First-principles data

gaseous Sc(SH)3 (name: tris(sulfanyl)scandium) was studied in binary-encounter-Bethe (BEB) theory on Hartree-Fock orbitals with an ωB97M-V threshold (remark: not checked against measurements; Hartree-Fock's electronic state may differ from DFT's), where its electron-impact total ionization cross section (TICS) at 12 eV equals 1.23 Å², its electron-impact total ionization cross section (TICS) at 15 eV equals 3.77 Å², its electron-impact total ionization cross section (TICS) at 20 eV equals 7.82 Å², its electron-impact total ionization cross section (TICS) at 30 eV equals 12.4 Å², its electron-impact total ionization cross section (TICS) at 50 eV equals 15.3 Å² and its electron-impact total ionization cross section (TICS) at 70 eV equals 15.4 Å².
The 81 O atoms in amorphous In-Zn mixed oxide with a molar In-to-Zn ratio of 1:3 (undefected host, quenched structure no. 1) was studied in LAK on r2SCAN geometries (remark: such values missed their lab check; a learned potential made the glass), where its all-site mean magnitude of C_Q (e²qQ/h) for ¹⁷O equals 2.44 MHz, its mean abs(C_Q) of ¹⁷O (7 sites, O–metal CN = 3) equals 3.51 MHz and its mean abs(C_Q) of ¹⁷O (73 sites, O–metal CN = 4) equals 2.35 MHz.
Within HSE06 on r2SCAN geometries, an In atom (neighbours O at 2.14, 2.15, 2.17, 2.17 and 2.45 Å; nearest metal Ga at 3.16 Å; 2.24 Å from the defect) at an O vacancy (charge +1; the missing O was bonded to 3 In and 1 Zn; nearest metals In at 2.1 Å, Zn at 2.2 Å, In at 2.2 Å, In at 2.6 Å and Ga at 3.3 Å) in non-crystalline In–Ga–Zn oxide with [In]:[Ga]:[Zn] = 2:1:1 (remark: a learned potential made the glass; it may ionize in a larger cell; this form is never the stable one in HSE06) is found to have a l = 0 component of the spin population in the atom's PAW augmentation sphere of 0.051 electrons, a p spin population ρp inside the atom's PAW sphere of 0.023 electrons and a nd↑ − nd↓ in the atom's PAW sphere of 0.004 electrons.
wurtzite ZnO with Si on 2.08% of the cation sites and compensating vacancies on 2.08% of the cation sites (stress-free, one quasi-random Zn46SiO48 cell, single domain) was studied in r2SCAN+rVV10 (remark: not checked against measurements), where its piezoelectric constant e33 equals 1.30 C/m², its piezoelectric constant e31 equals -0.67 C/m², its piezoelectric constant e15 equals -0.52 C/m² and its thin-film piezoelectric stress constant e31,f (clamped) equals -1.35 C/m².
the F-loss channel forming MoSF₂⁻ in DEA to gaseous MoSF₃ was studied in r2SCAN-D4//ωB97X-D3(BJ) (remark: not checked against measurements), where its thermodynamic energy threshold E_thr at 0 K equals 2.80 eV.
the reaction SiCl3CH3* → CH3* + SiCl3* on W(110) was studied in r2SCAN+rVV10//rev-vdW-DF2 (remark: not checked against measurements), where its energy of reaction with all species adsorbed separately equals -1.85 eV.
Ta on the Ti site in tetragonal PbTiO₃ [P4mm] was studied in hybrid DFT (HSE06) (remark: this method missed its lab check on levels), where its ZPL for capture of a valence-band hole (initial charge state 0) equals 2.76 eV, its relaxation energy for hole capture in charge state 0 equals 0.84 eV, its mean energy of the phonons coupled to hole capture by a centre of charge 0 equals 78 meV, its lower limit of the Huang-Rhys parameter for hole capture at q = 0 equals 10.8, its classical barrier ΔEb for non-radiative hole capture in the 0 charge state equals 1.10 eV and its emission peak energy for radiative hole capture in charge state 0 equals 1.92 eV.
Within DFT (PBEsol), the band of the bend of OH bonded to Si (mixed with the motion of the slab's own bonds; Si-O stretch of OH bonded to Si; the higher in wavenumber of 2 such; 3 modes per cell) at the reacting site before the step O-H* + Mo(NtBu)2(NMe2)2 → O-Mo(NtBu)2(NMe2)* + HNMe2 on low-cristobalite SiO₂(101) (single-silanol coverage: 4.9 nm⁻²) (cell covering 1.6 square nanometres) (remark: not checked against measurements; rough, from few k-points) is found to have an IR intensity per cell summed over both in-plane directions of 260 km/mol.
B on the Hf site in baddeleyite-type HfO₂ (charge +1, spin 1, about C1 symmetry, nucleus: B with 3 O at 1.36 to 1.40 Å and 1 Hf at 2.55 Å, part of the defect, 3.08 Å from the atom with the most spin) was studied in r2SCAN on HSE06 geometries (remark: a lower, rearranged state exists), where its boron-11 quadrupole coupling constant (QCC) equals 3.44 MHz and its N↑ − N↓ in the atom's Voronoi cell equals -0.001 electrons.
The etch step *NbBr3 + *Br → NbBr4(g) (the Nb is an adatom, and takes Br from the terrace) on Nb(110) whose terrace holds 3.3 Br atoms per nm² (simulation cell with a 1.23 nm² cross-section parallel to the surface) was studied in r2SCAN+rVV10 (remark: not checked against measurements; a higher saddle may lie on the way; other bonds change too; the open-shell product is less sure), where its overall activation energy with desorption included, taken as the largest climb from any state to a later one equals 6.38 eV.
an O vacancy with added H near the interface of amorphous HfO2 on amorphous In2O3 (5.4 Å into the amorphous HfO2 from interface 1) was studied in hybrid DFT (HSE06) (remark: one site in one model; a nearby site is lower; a lower state of another sort isn't counted; a lower structure may be missing; the passivant doesn't stay bonded at the defect; binding against interstitial H probably comes from the glass's unlike sites, not an attraction; includes a wider rearrangement of the stack; not checked against measurements), where its binding energy relative to interstitial H 5.4 Å into amorphous HfO₂, bound positive, midgap Fermi level of amorphous In₂O₃ equals 1.69 eV.
Within r2SCAN-D4//ωB97X-D3(BJ), the gas-phase dissociative ionization e⁻ + CHFClI → CHFI⁺ + Cl + 2 e⁻ is found to have a thermodynamic energy threshold E_thr at 0 K of 11.46 eV.
Interstitial Ta in α-SnO [P4/nmm] was studied in DD-RSH-CAM, where its distance between Ta and its nearest neighbor O in the +3 charge state equals 1.92 Å, its distance between Ta and its nearest neighbor O in the +2 charge state equals 1.94 Å, its distance between Ta and its nearest neighbor O in the +1 charge state equals 1.95 Å and its distance between Ta and its nearest neighbor O in the 0 charge state equals 1.96 Å.
the TaF₃ + H⁻ channel of DEA to gaseous TaHF₃ was studied in r2SCAN-D4//ωB97X-D3(BJ) (remark: not checked against measurements), where its thermodynamic energy threshold E_thr at 0 K equals 2.08 eV.
Within r2SCAN + transition-state theory with a kT/h prefactor, the •Si≡Si3 defect near the HfSiO₄/Si(001) interface (0.6 Å into the Si from interface 1, the upper (001) face of Si against HfSiO4, total charge 0, reaction: Si-H → bare Si + H in a nearby bond) (remark: one path at one site in one model; the same calculation in HSE06 missed its lab check) is found to have a log10 of the forward rate constant (s⁻¹) from the ZPE-corrected barrier at 125 °C of -16.9, a log10 of the forward rate constant (s⁻¹) from the ZPE-corrected barrier at 400 °C of -4.5, a log10 of the ZPE-corrected reverse rate constant in s⁻¹ at 125 °C of 1.8 and a log10 of the ZPE-corrected reverse rate constant in s⁻¹ at 400 °C of 6.6.
beta1-Cu3Al [Fm-3m] (r2SCAN structure) was studied in LAK + Boltzmann transport with a constant relaxation time (remark: the same calculation in r2SCAN missed its lab check on Hall coefficients for a constant mean free path; the lattice has imaginary phonons at 295 K in one or more functionals), where its ordinary RH (295 K, B → 0) equals 0.270 ×10⁻¹⁰ m³/C.